monoclinic Y2O3 (space group C2/m), +2.25% shear strain between [100] and [010]; GGA-PBEsol; static k value: 21.9 [experiment: Y2O3 (Ia-3): static permittivity = 15 (gate dielectric)]
tetragonal Mg₂GeSe₄ (space group I-42m); LDA; static k value: 8.4